As measured, bulk AuIn (phase not stated) has a band gap of 0 eV (a metal, no gap). Calculations on hexagonal AuIn (10-10) (P6_3/mmc, hexagonal) (thickness t = 14.9 Å) with r2SCAN yield a computed band gap of 0.00 eV. Calculations on monoclinic Co2Pd3Mn4 (C2/m, monoclinic) with MACE-MPA-0 (machine-learned potential) yield an enthalpy of formation of 0.00 eV atom⁻¹. With r2SCAN+D4, we obtain for a neutral oxygen interstitial defect in rhombohedral Cd3Zn4S4Se3 (R3m, rhombohedral) (42-atom supercell) a computed largest energy gap near the Fermi level of 1.309 eV and a computed energy separation between the highest filled and lowest empty states of 1.309 eV. With r2SCAN, we obtain for substitutional bromine on the selenium site in a sheet of Zr2VSe6 (1 in every 24 substituted) (remark: doubtful) a total spin magnetic moment of the cell of 5.358 μ_B.